DFT results

Formula & Symmetry & System & Method & Result \\
\hline
Tc4V3Ti2 & #164 & - & r²SCAN & formation energy -0.49 eV per atom \\
Li2Ca2MgSn2Te6 & R-3m & interstitial H & r2SCAN+rVV10, against HSE06's band edges & defect's donor level, below the conduction-band bottom 1.09 eV; defect's acceptor level, above the valence-band top 0.18 eV; defect's deepest level, from the nearer band edge 0.18 eV; formation energy of interstitial H⁺ at the valence-band top 1.67 eV \\
CaSb2O4 & #135 & - & HSE06 & theoretical least direct gap 3.61 eV \\
Hf12O23 & #1 & - & r²SCAN & shear modulus 113 GPa; Young's modulus 289 GPa \\